DFT results

When Mg substituting for Al at the Σ3 (112)[11̄0] symmetric tilt grain boundary in RhAl with the CsCl structure (substituting on the most compressed Al site, one solute atom per 0.87 nm²) is calculated with r2SCAN (remark: not checked against measurements), the segregation energy E_seg (zero: solute substituting in bulk RhAl, negative: bound) is 0.17 eV.